Computed values

When beta-germanium nitride (input structure in space group P63/m) is calculated with LDA, the ΔE_f is -0.42 eV/atom. As measured, Ge3N4 (phase not stated) has a formation enthalpy of -63 kJ/mol, or -0.0933 eV/atom. When MoHfP₂ (P3̄m1, #164) is calculated with PBE, the ΔE_f is -0.85 eV/atom. When Ti₃VSi₈ (Cm, #8) is calculated with r2SCAN, the ΔE_f is -0.48 eV/atom. When RbZr₂PCl₆ (P4/mmm, #123) is calculated with LDA (remark: doubtful: it includes the strain energy of another functional's geometry), the ΔE_f is -1.22 eV/atom. We ran PBE+D3(BJ) on AuCu₃O₂ (R3̄m, #166) (remark: doubtful: it includes the strain energy of another functional's geometry) and found that its ΔE_f is -0.16 eV/atom. We ran PBE+D3(BJ) on In2SbBr (Cm) and found that its ΔE_f is -0.24 eV/atom. We ran PBEsol on MnFeCoNi (Pmm2, #25) and found that its ΔE_f is 0.01 eV/atom. We ran r2SCAN on scandium aluminate (R32, #155) (remark: doubtful: it includes the strain energy of another functional's geometry) and found that its ΔE_f is -3.53 eV/atom. When InGaBP₃ (P3m1, #156) is calculated with PBEsol, the ΔE_f is -0.02 eV/atom. We ran r2SCAN+D3(BJ) on TaWS3Se (P3m1) and found that its ΔE_f is -1.02 eV/atom. We ran r2SCAN+rVV10 on CoVAsO6 (Cc) (remark: doubtful: it includes the strain energy of another functional's geometry) and found that its ΔE_f is -1.77 eV/atom. We ran rVV10 on ordered W₀.₇₅Mo₀.₂₅Se₂ (P6̄m2, #187) and found that its ΔE_f is -0.49 eV/atom. We ran r2SCAN on ordered CaS₀.₅Se₀.₅ (P6̄m2, #187) and found that its ΔE_f is -2.22 eV/atom. We ran r2SCAN+D3(BJ) on ordered Ga₀.₅Al₀.₅As (P3m1, #156) (ordered, space group P3m1, 33% unlike pairs) and found that its ΔE_f is -0.51 eV/atom. When Na₂TaNbO₆ (C2, #5) is calculated with PBE, the ΔE_f is -2.57 eV/atom. We ran SevenNet-0 (machine-learned potential) on Sr₂TiSnO₆ (I4/m, #87) and found that its ΔE_f is -2.72 eV/atom. We ran PBEsol on HgPbBi₂ (P4/mmm, #123) and found that its ΔE_f is 0.04 eV/atom. We ran LDA on PbCdSeTe (R3m, #160) and found that its ΔE_f is -0.38 eV/atom. When CoAu2In3 (P3m1) is calculated with PBEsol, the ΔE_f is 0.16 eV/atom. When ordered Hf₀.₃₇₅Zr₀.₆₂₅N (P6̄m2, #187) (ordered, space group P6̄m2, 12% unlike pairs) is calculated with LDA, the ΔE_f is -2.16 eV/atom. When KScF4 (I-4m2) is calculated with r2SCAN (remark: doubtful: it includes the strain energy of another functional's geometry), the ΔE_f is -3.70 eV/atom. When MgSn₂ZnO₄ (P4mm, #99) is calculated with AM05 (remark: doubtful: it includes the strain energy of another functional's geometry), the ΔE_f is -1.48 eV/atom. We ran optB88-vdW on ordered GeS₁.₅Se₀.₅ (P3m1, #156) (remark: doubtful: it includes the strain energy of another functional's geometry) and found that its ΔE_f is -0.27 eV/atom. We ran PBEsol on LaLuTi₂O₆ (I4̄2m, #121) and found that its ΔE_f is -3.21 eV/atom.